Computed values

Calculations on As1 Cd1 Cs1 (P63/mmc) (compare: structure) with PBE against the same structure yield an energy in PBE above the lower structure in its try's report of 8 meV per atom.

Calculations on sodium sulfide (Na2S) (P-62m) (compare: structure) with PBE against the same structure yield an energy in PBE above the lower structure in its try's report of 45 meV per atom.

With PBE against the same structure, we obtain for ThSi2-type barium digermanide (compare: structure) an energy in PBE above the lower structure in its try's report of 27 meV per atom.

Calculations on gadolinium oxyhydroxide (GdO(OH)) (Pmn21) (compare: structure) with PBE against the same structure yield an energy in PBE above the lower structure in its try's report of 35 meV per atom.

Calculations on magnesium hydroxide (Mg(OH)2) (Fdd2) (compare: structure) with PBE against the same structure yield an energy in PBE above the lower structure in its try's report of 46 meV per atom.